With PBEsol + non-self-consistent spin-orbit coupling on rescaled r²SCAN geometries, we obtain for a freestanding [110]-oriented nanowire, 0.8 nm in diameter, of W (No. 229) (14 atoms per repeat) (remark: functionals differ widely on its moments) a density of states at the Fermi level of 1.06 states/(eV atom). Calculations on hydrogen loss from adsorbed SiH₂F (SiH₂F* → SiHF* + H*) on the Si/Ti-terminated C54-TiSi₂(131) slab with bulk axes a < b < c with harmonic transition-state theory on rev-vdW-DF2 (remark: this method missed its lab check on barriers) yield a log10(kf/s⁻¹) at 200 °C of 8.0, a log10(kf/s⁻¹) at 300 °C of 9.0, a log10(kf/s⁻¹) at 400 °C of 9.7 and a log10 of the reverse rate constant in s⁻¹ at 300 °C, per site at unit coverages of 9.5. Calculations on atomic O on the ferromagnetic Ni(111) surface (2.1 O atoms/nm², most stable site) with r²SCAN+rVV10 on rescaled rev-vdW-DF2 geometries (remark: the same calculation in rev-vdW-DF2 missed its lab check on pure metals) yield an oxygen chemisorption energy (gas reference: H₂O minus H₂, exothermic negative) of -0.12 eV. Calculations on the H–N complex (Hᵢ–Nᵢ) in m-HfO₂ (net spin 0 μB at charge +2 and 1 μB at charge +1, in a metastable form at charge +1) with DD-r²SCAN (remark: one charge is never the lowest (negative U)) yield a ΔQ in the one-dimensional configuration coordinate diagram (+2/+1) of 2.69 amu^½ Å and a max. atomic displacement, +2/+1 of 0.19 angstrom. Calculations on the reaction of surface-bound C₆H₆ with one oxygen adatom to yield an adsorbed CCHCHCHCHCH ring and adsorbed OH on the (111) face of iridium with RPBE//rev-vdW-DF2 (remark: not checked against measurements) yield a reaction energy at infinite separation of the adsorbed species of 0.80 eV. Calculations on TS1 (MoO₂(OH)-OMoO₂OH + HF, Mo–O cleavage, MoO₃ cluster model, aq.) (3 further explicit waters, etchant at 1 mol/L, a path on which the metal first binds the new group; at this point: Mo-F forms and H transfer) with B3LYP-D4/C-PCM yield a Mo-O bond distance (bond to the leaving group) of 1.885 angstrom, a magnitude of the imaginary frequency ν‡ of 130 1/cm, a bond-forming Mo–F distance of 2.303 angstrom and an angle of the bond being formed to the leaving-group bond of 80 deg. With ωB97M-V//ωB97X-D3(BJ), we obtain for the gas-phase ion-pair formation e⁻ + GaH2(OiPr) → GaH2⁻ + OiPr⁺ (rearranged) + e⁻ (remark: not checked against measurements) a thermochemical threshold at 0 K of 8.41 eV. With r²SCAN+rVV10, we obtain for P42/nmc ZrO₂ with 6.25 cation% Ge layered plane by plane into adjacent cation planes normal to the polar phase's b-axis (stress-free, Zr30Ge2O64 cell) a Ge effective coordination number of 4.0, a mean bond distance of Ge to its bonded neighbours of 1.781 angstrom, a Zr effective coordination number of 6.8, a mean bond distance of Zr to its bonded neighbours of 2.156 angstrom, an O effective coordination number of 3.1 and a mean bond distance of O to its bonded neighbours of 2.106 angstrom. Calculations on one H atom on free-standing monolayer 1H-WS2 with one S vacancy in the upper face (at the transition state for passing through) with r²SCAN+rVV10 yield a calculated zone-center energy gap in a periodic sheet of 80 atoms of 0.63 eV. Calculations on gaseous BEt2 (name: diethylboron) with CCSD(T)//ωB97X-D3(BJ) yield a first adiabatic ionization energy of 5.93 eV. Calculations on the gas-phase dissociation GeCl2(NEtMe)⁻ → GeCl2⁻ + NEtMe with ωB97M-V//ωB97X-D3(BJ) (remark: not checked against measurements) yield an energy of dissociation at 0 K of 2.78 eV. With ωB97M-V//ωB97X-D3(BJ), we obtain for gaseous GeMe(CF3) (name: methyl(trifluoromethyl)germanium) a cation energy change on optimisation from the neutral molecule's geometry of -0.50 eV and an anion energy change on optimisation from the neutral molecule's geometry of -0.13 eV. With r²SCAN+rVV10, we obtain for single Mo atom on free-standing ML 1T-HfSe₂ with a top-bottom Se vacancy pair at the shortest possible separation (remark: not checked against measurements; may not be converged; the empty opening is metastable) a cross-layer diffusion barrier starting at the landing site of 0.96 eV. Calculations on the gas-phase dissociation InHMe → InH + CH3 with r²SCAN-D4//ωB97X-D3(BJ) (remark: not checked against measurements) yield a BDE at 0 K of 1.11 eV. Calculations on the reaction Mo(MeCp)(CO)2(NO) → O* + C8H7MoNO2* (Mo(MeCp)(CO)2(NO) = dicarbonyl(methylcyclopentadienyl)(nitrosyl)molybdenum) on clean Co(0001) (0.84 nm² cell, gas at 10 Pa) with transition-state theory on r²SCAN+rVV10 (remark: this method missed its lab check on sticking probabilities; other bonds change too; with estimated vibrations) yield a base-10 logarithm of the per-site net rate in s⁻¹ at 150 °C, assuming no competing reactions of 4.2, a base-10 logarithm of the per-site net rate in s⁻¹ at 250 °C, assuming no competing reactions of 4.2, a base-10 logarithm of the per-site net rate in s⁻¹ at 350 °C, assuming no competing reactions of 4.1 and a base-10 logarithm of the per-site net rate in s⁻¹ at 450 °C, assuming no competing reactions of 4.1. Calculations on the As–N complex (As_Si–Nᵢ) in diamond cubic Si (charge +1, spin 1/2, about C1 symmetry, nucleus: Si with 4 Si at 2.33 to 2.36 Å, 3.72 Å from the atom with the most spin, the lower in isotropic coupling's size of 2 such) with DD-PBE0 on HSE06 geometries (remark: this charge is never the stable one; the isotropic part lacks core polarization) yield a ²⁹Si isotropic hyperfine coupling constant of -21.0 MHz and an A_dip(²⁹Si) (A∥ = A_iso + 2A_dip) of -3.31 MHz.